According to r²SCAN on HSE06 geometries, Sr on Al's site in wurtzite AlN (space group P63mc) (charge 0, spin 1/2, about Cs symmetry, nucleus: N with 3 Al at 1.90 to 1.93 Å and 1 Sr at 2.28 Å, with the most spin) has a ¹⁴N NQCC of 4.30 MHz and an atomic spin population (Voronoi partitioning) of 0.687 electrons.